crystal & case & method & remark & result \\
\hline
antipolar o-ZrO₂ (Pbca) containing 12.5% La and 6.25% Ti on a cation basis plus compensating V_O on 3.12% of the O sublattice & stress-free, one quasi-random Zr26La4Ti2O62 cell & r²SCAN+rVV10 & - & cell volume per cation 34.86 Å3 \\
O-site vacancy in 1:5 Ga:Zn amorphous oxide (cation atomic ratio) & 150-atom sample no. 7 & DD-PBE0 & a learned potential made the glass; not checked against measurements; corrected for the glass's own relaxation & macroscopic migration barrier, highest saddle on the easiest long-range path minus deepest-site energy, q = +2 1.49 eV \\
gaseous dibromosilane (SiH2Br2) & Br atom (bonded to Si; one of 2 alike), isolated molecule & r²SCAN+rVV10 & - & bond distance R(Br–Si) 2.20 Å \\
a-In–Ga–Zn–O with cation ratio In:Ga:Zn = 1:2:1 & 12 non-hydroxyl O atoms (those within 4 Å of the defect) at interstitial H (charge -1; as a hydroxyl; nearest metals Ga at 2.4 Å, In at 2.5 Å, Ga at 3.0 Å, In at 3.3 Å and Ga at 3.3 Å) & r2SCAN & not checked against measurements; a learned potential made the glass; metals trap two of the electrons, and in HSE06 such forms are almost never as stable as charge +1; includes a lasting rearrangement of the glass; without the cell's charged background, about 0.2 eV higher per unit of positive charge & mean initial-state ΔE_B(O 1s) relative to the same atoms with no defect -0.09 eV \\
an isolated pair of neutral Co and In atoms & lowest electronic state found, head-on collision, by centre-of-mass energy & scalar-relativistic ωB97M-V & not checked against measurements & distance of closest approach r_0 at E = 1000 eV 0.613 Å; distance of closest approach r_0 at E = 3000 eV 0.4408 Å \\
3C-SiC (F-43m) with B on 3.7% of the C sites (1.8×10²¹ cm⁻³) & periodic array of neutral dopants, at the undoped r2SCAN lattice, no spin-orbit coupling & TASK on r²SCAN geometries & not checked against measurements; its carriers are neither clearly free nor bound; the valence band edge is ill-defined & calculated mean in-gap impurity-band position ⟨E_IB⟩ − E_VBM (majority spin) 0.12 eV; calculated energy of the in-gap impurity band bottom in the majority-spin channel with respect to the valence band edge -0.04 eV; calculated upper edge of the majority-spin impurity band in the gap, measured from the valence band maximum 0.34 eV; proportion of majority-spin in-gap impurity band states occupied by electrons 95 %; B-projected weight of the in-gap impurity band (majority spin) 17 %; contribution from the neighbours of B to the impurity band in the band gap (majority spin) 16 % \\
reaction Ru(dmbd)(CO)3* → Ru(dmbd)(CO)2* + CO* on Ru(0001) precovered with 7.5 H per nm² & 1.59 nm² cell, dmbd: 2,3-dimethylbutadiene & rev-vdW-DF2 & this method missed its lab check on clean surfaces' barriers; a ligand is bound by another atom than usual & E_TS − E_IS, with the adsorbed reactant as initial state 0.24 eV \\
an extra Zn atom in amorphous InGaZnO4 & Fermi level at mid-gap & PBEsol on r²SCAN geometries & not checked against measurements; a learned potential made the glass & thermodynamically stable charge state 2 e \\
fourth transition state in the aqueous cleavage of the Si-O bond of Si(NHSiH3)2(OH)-OSiH3 (a cluster model of silicon oxynitride) by HF with H3O⁺ & 3 further explicit waters, etchant at 1 mol/L, its parts already together, associative path; at this point: 2 H transfers & B3LYP-D4/C-PCM & - & r(Si–O_leaving) 1.836 Å; imag. freq. (abs. value) 510 cm-1 \\
ZrO₂ with the monoclinic P21/c structure and 6.25% cationic substitution by Ce & clamped to the polar phase's (001) plane at -2% biaxial strain, in its own lowest orientation, one quasi-random Zr30Ce2O64 cell & r²SCAN+rVV10 & - & monoclinic angle β 97.7 °; cell volume per cation 34.48 Å3; (σ_xx + σ_yy)/2 with z along the plane normal, tensile positive -9.5 GPa \\
N on O's site in amorphous In-Zn oxide (In:Zn = 1:2) & at an O site originally bonded to In at 2.11 Å, In at 2.13 Å, In at 2.26 Å, In at 2.32 Å & DD-PBE0 & a learned potential made the glass; not checked against measurements, and a related check on crystals missed; a single hole may be bound too weakly; one site in one model; includes a lasting rearrangement of the glass & effective U of the defect -1.27 eV \\
one extra H2O molecule (intact or dissociated into two OH groups) in amorphous In-Ga-Zn-O (In:Ga:Zn = 1:1:4) & at a site beside a void where it rests at charge 0 as two hydroxyls, with O bonded to Ga at 1.88 Å, Zn at 2.04 Å, Zn at 2.30 Å, and O bonded to Zn at 1.93 Å, Zn at 1.99 Å & HSE06 (relaxed in HSE06) & a learned potential made the glass; not checked against measurements, and a related check on crystals missed; one site in one model & reaction energy for dissociation of the molecule into two hydroxyls -0.19 eV \\
ZrO₂ with the monoclinic P21/c structure and 37.5% cationic substitution by Sn & stress-free, one quasi-random Zr20Sn12O64 cell & r²SCAN+rVV10 & the monoclinic phase is strongly distorted & density 6.265 g/cm^3; effective frequency of the polar phonons 310 cm-1 \\
antipolar orthorhombic (Pbca) Hf0.5Zr0.5O2 with Ca on 3.12% of the cation sites and compensating vacancies on 1.56% of the O sites & clamped to the polar phase's (001) plane at +1% biaxial strain, in its own lowest orientation, one quasi-random Zr16Hf15CaO63 cell & HSE06 on r²SCAN+rVV10 geometries & not checked against measurements & film energy relative to the polar orthorhombic phase (Pca2_1) film -11.3 meV per formula unit \\
amorphous SiO₂ with 4.1×10¹⁴ OH/cm² & reaction [C5H9O2]* + Mo(CO)6 → [C5H9O2]Mo(CO)5* + CO at a full inhibitor layer of pivalic acid (bound by tBuCOOH + OH* → C5H9O2* + H2O; 2.8 per nm²), less one molecule per cell,, 1.45 nm² cell & rev-vdW-DF2//r²SCAN+rVV10 & not checked against measurements; one patch of a glass that a learned potential made; the slab has a lower form & reaction energy from the separated reactants to the adsorbed products 0.46 eV \\
bare m-ZrO₂(1̄11) surface & surface O atom (bonded to 2 Zr, and to Hf of the adsorbate; 0.1 Å above the adsorbate-free surface's top heavy atom) beside intact adsorbed HfCl4, coverage 0.75 per nm² & r²SCAN on r²SCAN+rVV10 geometries & partly dissociated, with a bond stretched by over 18% & Q_Bader of O (ground state) -1.28 e; q_Bader(O) with the core hole (hole charge included) -0.79 e \\
H-terminated Si(001)-(2×1) except at the reaction site & reaction BCl3(g) → BCl2* + Cl* (dissociative adsorption; BCl2 goes to the Ge atom and Cl to the Si atom) at neighbouring atoms of two dimers in one row (bare Si and bare Ge), 2.36 nm² cell & r²SCAN+rVV10 & not checked against measurements & energy of reaction, from isolated reactants to product -2.29 eV \\
monoclinic (P21/c) ZrO2 with Y on 12.5% of the cation sites and compensating vacancies on 3.12% of the O sites, with the dopants filling adjacent cation planes in turn, normal to the polar phase's a axis & stress-free, Zr28Y4O62 cell & HSE06 on r²SCAN+rVV10 geometries & not checked against measurements; the polar phase is strongly distorted & ΔE_HOMO relative to the polar Pca2_1 phase, aligned at the anions -0.06 eV; conduction band minimum relative to that of the polar Pca21 phase (aligned at the anions) -0.24 eV \\
CH3C(CH3)NH adsorbed on Al-terminated Al3Ta(110) & - & detailed balance with unit sticking on r²SCAN+rVV10//rev-vdW-DF2 & the same calculation in rev-vdW-DF2 missed its lab check on binding energies & log₁₀ of the desorption rate coefficient in s⁻¹ at 200 °C 3.2; log₁₀ of the desorption rate coefficient in s⁻¹ at 300 °C 5.5; log₁₀ of the desorption rate coefficient in s⁻¹ at 400 °C 7.1 \\
reaction Sc(Me-amd)(Cp)* → Sc(Cp)* + Me-amd* on Al/Sc-terminated Al3Sc(111) & Me-amd: N,N'-dimethylacetamidinate & rev-vdW-DF2 & this method missed its lab check; no saddle, and the path may rise further & forward barrier on the proposed reaction coordinate, measured from the adsorbed reactant 0.64 eV \\
Ru(chd)(CO)3 adsorbed on Al-terminated RuAl(100) precovered with 4.3 C2H5 per nm² & 1.61 nm² cell, chd: 1,3-cyclohexadiene & r²SCAN+rVV10//rev-vdW-DF2 & the same calculation in rev-vdW-DF2 missed its lab check on clean surfaces & adsorption energy, with more negative values meaning stronger binding -0.82 eV; ΔΔE_ads vs. clean surface (positive = weaker binding) 0.36 eV \\
substitutional N at the O site in a-InGaZnO with In:Ga:Zn = 3:1:1 & - & DD-PBE0 & a learned potential made the glass; not checked against measurements, and a related check on crystals missed; a single hole may be bound too weakly & standard deviation over sites of the effective correlation energy U 0.43 eV \\
the gas-phase reaction [Ge(NMe2)2]2 → 2 Ge(NMe2)2 & - & a collision-limit estimate on r²SCAN-D4//PBE0-D3(BJ) & not checked against measurements & upper-bound log10 k(p→∞) at 200 °C, with k in s⁻¹ 11.6; upper-bound log10 k(p→∞) at 300 °C, with k in s⁻¹ 13.0 \\
non-crystalline SiOCN with 11 atom % H (represented by Si₄₀O₄₀N₁₈C₁₀H₁₄) & one N2 molecule, at one cell's bottleneck, in a ring of 11 Si, 2 C, 2 N and 7 O atoms, centred 2.24 Å from the nearest atom of the undisturbed glass, closest contact N to H 2.41 Å & r²SCAN on r²SCAN+rVV10 geometries & not checked against measurements; the glass is a bond-switching model; for the intact gas, which may also react with the glass & overall permeation barrier along the optimal minimum-energy path (MEP) through the glass, referenced to the isolated gas species 0.40 eV; migration barrier from the lowest-energy site to the highest saddle point on the most favorable path through the glass 0.48 eV \\